Relaxed structures from a DFT study of Rh on In's site in In2O3 (Ia-3); on the In site with 6 O at a mean 2.18 Å

They can include metastable forms, forms that only their symmetry keeps from distorting, and reference structures, such as a clean host or a free molecule. Many lattices were held, and may come from another functional. Learned potentials proposed many of the starting structures, and made any amorphous part.

A supercell with the defect (63 In, 96 O and 1 Rh atoms, charge +2, net moment 2 μB), relaxed in HSE06:
160
Lattice="0 -10.157 -10.157 0 -10.157 10.157 -10.157 0 10.157" pbc="T T T"
Rh 0 -10.157 -10.155
In -2.184 -10.167 -7.612
O -0.962 -11.58 -6.469
O -1.401 -8.813 -6.096
In -2.548 -12.359 -5.074
In 0 -5.078 -5.079
O -1.419 -13.891 -4.109
O -3.652 -8.816 -4.122
O -4.109 -11.575 -3.734
O -1.345 -11.132 -3.683
O -0.968 -6.503 -3.743
In -2.198 -5.087 -2.552
In -2.198 -15.245 -2.549
In -2.882 -10.156 -2.546
In -5.067 -12.711 -2.208
O -3.726 -14.279 -1.418
O -6.457 -11.133 -1.431
O -1.344 -9.189 -1.426
O -4.11 -8.743 -1.352
O -0.959 -3.649 -1.352
O -0.969 -13.87 -1.346
O -1.4 -16.699 -0.976
O -3.682 -11.51 -0.969
O -1.417 -6.415 -0.976
In -7.606 -12.35 -0.057
In -0.001 -15.244 0.018
In -2.543 -13.044 0.002
In -5.082 -10.152 -0.013
In 0 -10.157 0
In -2.537 -7.962 -0.008
In -5.079 -5.078 0
In 0 -5.07 -0.019
In -2.538 -2.889 -0.034
O -1.309 -1.274 0.863
O -3.654 -16.571 0.982
O -1.421 -11.505 0.968
O -6.496 -8.806 0.956
O -3.651 -6.417 0.966
O -8.951 -10.852 1.249
O -0.876 -19.005 1.278
O -4.13 -13.795 1.339
O -6.16 -11.563 1.346
O -0.967 -8.728 1.343
O -4.097 -3.644 1.335
O -1.354 -14.272 1.415
O -3.743 -9.192 1.412
O -6.424 -6.047 1.431
O -1.359 -4.075 1.401
In -0.002 -12.695 2.197
In -5.06 -7.605 2.192
In -0.042 -2.576 2.2
In -2.197 -10.154 2.534
In -7.239 -10.1 2.549
In -2.89 -5.073 2.538
In -2.888 -15.223 2.551
In -5.1 -12.692 2.879
In -10.127 -7.627 2.889
In -0.002 -7.606 2.88
In -5.084 -2.542 2.886
O -1.337 -16.218 3.644
O -3.749 -11.126 3.646
O -8.799 -9.213 3.647
O -4.109 -16.652 3.735
O -6.429 -14.256 3.663
O -9.187 -13.81 3.727
O -0.977 -11.574 3.741
O -6.036 -8.715 3.74
O -4.101 -6.496 3.736
O -1.342 -6.034 3.653
O -6.422 -4.103 3.664
O -3.723 -0.976 3.652
O -3.669 -13.89 4.102
O -6.513 -11.486 4.097
O -1.42 -8.807 4.106
O -8.729 -6.432 4.111
O -3.658 -3.734 4.105
In -2.537 -17.432 5.067
In -5.079 -15.233 5.084
In -7.616 -13.038 5.088
In -2.55 -12.356 5.062
In -10.146 -10.164 5.082
In -5.078 -10.157 5.08
In -0.011 -10.15 5.075
In -7.607 -7.957 5.096
In -2.541 -7.275 5.07
In -5.078 -5.08 5.075
In 0 -5.078 5.079
In -7.621 -2.881 5.09
In -5.079 0 5.079
O -1.428 -13.882 6.046
O -6.499 -16.579 6.052
O -8.738 -11.506 6.051
O -3.642 -8.827 6.062
O -6.488 -6.424 6.056
O -6.056 -13.817 6.422
O -4.119 -11.597 6.419
O -9.18 -8.739 6.415
O -0.97 -6.504 6.431
O -6.048 -3.662 6.422
O -6.434 -19.338 6.506
O -3.735 -16.211 6.494
O -8.815 -14.279 6.505
O -1.358 -11.101 6.509
O -6.407 -9.187 6.512
O -3.728 -6.057 6.495
O -8.82 -4.096 6.513
In -5.074 -17.771 7.271
In -10.155 -12.707 7.277
In -0.03 -12.687 7.268
In -5.056 -7.621 7.278
In -7.267 -15.241 7.619
In -7.96 -10.159 7.623
In -2.915 -10.212 7.611
In -7.269 -5.091 7.606
In -10.118 -17.74 7.958
In -5.096 -12.708 7.965
In -10.155 -7.618 7.96
O -3.733 -14.267 8.726
O -6.414 -11.121 8.745
O -8.804 -6.041 8.742
O -6.06 -16.67 8.822
O -8.799 -16.24 8.755
O -9.19 -11.585 8.814
O -4 -8.751 8.812
O -6.028 -6.518 8.818
O -1.21 -9.459 8.91
O -9.282 -1.307 8.879
O -6.506 -13.897 9.191
O -3.661 -11.508 9.201
O -8.735 -8.808 9.189
O -6.503 -3.743 9.175
O -8.85 -19.039 9.295
In -7.619 -17.424 10.192
In -7.62 -12.352 10.165
In -5.075 -10.161 10.171
In -2.551 -7.964 10.213
In -7.614 -7.269 10.155
In -5.078 -5.078 10.157
O -8.74 -13.898 11.133
O -6.475 -8.804 11.126
O -8.759 -3.611 11.133
O -9.199 -16.664 11.508
O -6.047 -11.571 11.509
O -9.188 -6.443 11.503
O -8.813 -11.124 11.583
O -3.701 -9.18 11.589
O -6.431 -6.034 11.575
In -5.09 -7.603 12.365
In -7.959 -15.226 12.708
In -7.275 -10.157 12.703
In -7.959 -5.068 12.707
O -8.813 -9.182 13.84
O -9.189 -13.811 13.901
O -6.049 -8.738 13.891
O -6.506 -11.498 14.28
O -8.738 -6.423 14.267
In -7.609 -7.955 15.232
O -8.756 -11.501 16.253
O -9.195 -8.734 16.627
In -7.974 -10.146 17.77

A supercell with the defect (63 In, 96 O and 1 Rh atoms, charge +2), relaxed in HSE06:
160
Lattice="0 -10.157 -10.157 0 -10.157 10.157 -10.157 0 10.157" pbc="T T T"
In -2.202 -10.148 -7.622
In 0.001 -7.609 -7.281
O -0.974 -11.577 -6.386
O -1.418 -8.828 -6.03
In -2.531 -12.379 -5.101
In -5.063 -10.149 -5.084
O -1.294 -13.804 -4.072
O -3.622 -8.834 -4.09
O -4.009 -11.573 -3.723
O -0.974 -6.499 -3.747
O -1.167 -11.331 -3.503
In -2.185 -15.233 -2.556
In -2.921 -10.157 -2.49
In -2.196 -5.079 -2.543
In -5.075 -12.697 -2.193
In -0.005 -7.619 -2.214
O -0.905 -13.712 -1.491
O -1.352 -9.218 -1.463
O -3.685 -14.25 -1.409
O -6.42 -11.129 -1.427
O -4.119 -8.732 -1.328
O -0.969 -3.665 -1.341
O -1.398 -16.532 -0.984
O -3.681 -11.497 -0.954
O -1.419 -6.442 -0.98
In 0 -20.306 0.001
In -2.569 -13.021 0.015
In -7.621 -12.356 0
In -5.101 -10.153 0.016
In -0.029 -10.151 -0.008
In -2.55 -7.958 0.003
In -5.057 -5.083 0.015
In -0.001 -5.09 0.001
In -2.535 -2.879 -0.001
O -1.418 -11.501 0.95
O -3.65 -16.575 0.963
O -6.505 -8.813 0.977
O -3.652 -6.423 0.977
O -1.423 -1.338 0.985
O -0.974 -18.882 1.346
O -1.347 -14.261 1.341
O -0.982 -8.738 1.328
O -4.111 -13.815 1.353
O -6.059 -11.582 1.354
O -8.822 -11.13 1.427
O -3.74 -9.189 1.424
O -6.417 -6.047 1.423
O -1.335 -4.106 1.427
O -4.098 -3.653 1.354
In 0 -12.696 2.177
In -5.079 -7.618 2.202
In 0 -2.539 2.195
In -2.885 -15.235 2.531
In -7.275 -10.153 2.532
In -2.206 -10.155 2.543
In -2.883 -5.082 2.533
In -5.083 -12.695 2.89
In -0.001 -7.627 2.876
In -5.073 -2.541 2.89
O -1.342 -16.199 3.639
O -4.108 -16.66 3.736
O -6.432 -14.256 3.666
O -0.975 -11.58 3.714
O -3.744 -11.133 3.662
O -8.809 -9.184 3.651
O -6.049 -8.737 3.737
O -4.108 -6.499 3.737
O -1.349 -6.051 3.651
O -6.413 -4.102 3.662
O -3.724 -0.979 3.667
O -9.182 -13.815 3.77
O -3.669 -13.898 4.115
O -6.529 -11.481 4.129
O -1.42 -8.812 4.103
O -8.737 -6.423 4.102
O -3.629 -3.754 4.129
In -10.131 -10.152 5.041
In -0.027 -5.083 5.04
In -2.54 -17.425 5.076
In -5.094 -15.244 5.073
In -7.626 -13.014 5.056
In -2.542 -12.357 5.079
In -5.077 -10.152 5.079
In -0.003 -10.166 5.071
In -7.608 -7.953 5.069
In -2.549 -7.282 5.069
In -5.082 -5.086 5.079
In -7.615 -2.879 5.08
O -1.417 -13.893 6.047
O -6.534 -16.559 6.067
O -8.862 -11.588 6.086
O -3.664 -8.811 6.054
O -6.493 -6.424 6.054
O -6.149 -13.82 6.434
O -4.128 -11.591 6.423
O -9.194 -8.766 6.409
O -0.963 -6.47 6.408
O -6.03 -3.644 6.423
O -6.404 -19.341 6.498
O -3.753 -16.208 6.497
O -1.354 -11.127 6.494
O -6.436 -9.198 6.498
O -3.72 -6.037 6.497
O -8.803 -4.109 6.494
O -8.991 -14.061 6.653
In -5.078 -17.775 7.277
Rh -10.156 -12.696 7.289
In 0 -12.696 7.275
In -5.078 -7.617 7.277
In -7.971 -10.158 7.601
In -2.886 -10.158 7.62
In -7.271 -5.078 7.62
In -7.235 -15.237 7.667
In -10.152 -17.773 7.943
In -5.082 -12.695 7.964
O -8.805 -16.174 8.693
O -3.737 -14.263 8.73
O -9.253 -11.68 8.664
O -6.473 -11.143 8.748
O -1.346 -9.161 8.735
O -8.811 -6.074 8.735
O -6.038 -16.661 8.828
O -4.11 -8.736 8.814
O -6.048 -6.499 8.814
O -9.188 -1.413 8.816
O -8.738 -18.95 9.177
O -6.477 -13.895 9.203
O -3.673 -11.499 9.187
O -8.759 -8.861 9.174
O -6.485 -3.736 9.187
In -10.128 -15.24 10.148
In -7.609 -17.434 10.161
In -7.586 -12.372 10.174
In -5.081 -10.15 10.159
In -2.536 -7.948 10.151
In -7.621 -7.287 10.152
In -5.077 -5.082 10.158
O -8.738 -13.891 11.107
O -6.507 -8.817 11.12
O -8.734 -3.74 11.143
O -9.175 -16.653 11.485
O -6.045 -11.577 11.51
O -8.81 -11.131 11.497
O -9.183 -6.51 11.503
O -3.738 -9.181 11.578
O -6.418 -6.055 11.578
In -5.078 -7.618 12.349
In -7.951 -15.237 12.699
In -7.272 -10.156 12.688
In -7.954 -5.087 12.691
O -8.815 -9.192 13.796
O -9.182 -13.812 13.871
O -6.048 -8.732 13.893
O -6.488 -11.494 14.272
O -8.74 -6.407 14.284
In -10.155 -15.229 15.23
In -7.618 -7.967 15.233
O -8.74 -11.5 16.204
O -9.183 -8.737 16.568
In -7.961 -10.157 17.77
